Computed values

Compound & Symmetry & Theory & Remark & Result \\
\hline
Be$_2$Se$_5$SnZn$_2$ & Imm2 & DFT-PBEsol & without LO-TO splitting & maximum zone-center phonon frequency (no LO-TO splitting) 538 cm^-1 \\
InGaTe3 & P21/m & DFT (LDA) & - & volume per atom 32.2 Å3/atom \\